MS0 run on Sr4Te5Y (110) (I4/m, tetragonal), 21.7-Å-thick slab finished: density of states within about 0.2 eV of the Fermi level = 0.327 states/eV per atom
OFR2 run on In3SbTe2 (P-3m1, trigonal) finished: density of states within about 0.2 eV of the Fermi level = 0.291 states/eV per atom
DFT-r2SCAN run on VIrGa, (10-10) film, about 12 Å thick (on the ordered crystal's own axes) finished: density of states within about 0.2 eV of the Fermi level = 0.771 states/eV per atom
DFT-PBEsol run on CmO2 (Fm-3m), (111) surface, 9.3 Å film (remark: doubtful) finished: density of states within about 0.2 eV of the Fermi level = 0.642 states/eV per atom, spin polarisation near the Fermi level = 100 %
DFT-HSE06 run on Rh5AgIn4 (P4/mmm), (110) surface, 9.0 Å film finished: density of states within about 0.2 eV of the Fermi level = 0.418 states/eV per atom
DFT-PBEsol run on TaNbWMo (F-43m), (110) surface, 4.5 Å film finished: density of states within about 0.2 eV of the Fermi level = 1.396 states/eV per atom
MS-B86bl run on Ge2Pd2Pt (Cmc21, orthorhombic) finished: density of states within about 0.2 eV of the Fermi level = 0.334 states/eV per atom
vdW-DF3-opt1 run on Y5Sc4In4 (I4/m), (101) surface, 4.4 Å film finished: density of states within about 0.2 eV of the Fermi level = 1.103 states/eV per atom
DFT-PBEsol run on SrPd2Al (P63/mmc), (10-10) surface, 7.5 Å film finished: density of states within about 0.2 eV of the Fermi level = 0.496 states/eV per atom
DFT-HSE06 run on Sc3TiIr4 (P4/mmm), (110) surface, 4.4 Å film finished: density of states within about 0.2 eV of the Fermi level = 0.393 states/eV per atom
DFT-HSE06 run on Pd2Pt3, (110)-oriented film, t_film ≈ 8 Å, surface ∥ parent {100}_cubic, outermost Pd → Au finished: density of states within about 0.2 eV of the Fermi level = 0.868 states/eV per atom
DFT-HSE06 run on IrRhSiZn (110) (F-43m, cubic), 4.2-Å-thick slab (remark: doubtful) finished: density of states within about 0.2 eV of the Fermi level = 0.374 states/eV per atom
r²SCAN+D3(BJ) run on Se4VZr (P2/m, monoclinic), 2D sheet, 1 monolayer finished: density of states within about 0.2 eV of the Fermi level = 0.284 states/eV per atom, spin polarisation near the Fermi level = 66.41 %, largest spin moment on one atom = 1.431 μB
DFT-HSE06 run on CoGe2PdSi2 (11-20) (R3m, rhombohedral), 4.0-Å-thick slab finished: density of states within about 0.2 eV of the Fermi level = 0.252 states/eV per atom
DFT-PBEsol run on GaGe3Ti2, (010)-oriented film, thickness ≈ 11 Å, indices referred to the ordered cell finished: density of states within about 0.2 eV of the Fermi level = 0.683 states/eV per atom
r²SCAN+D3(BJ)-ATM+SOC run on CIrV2 (11-20) (R3m, rhombohedral), 8.5-Å-thick slab finished: density of states within about 0.2 eV of the Fermi level = 0.779 states/eV per atom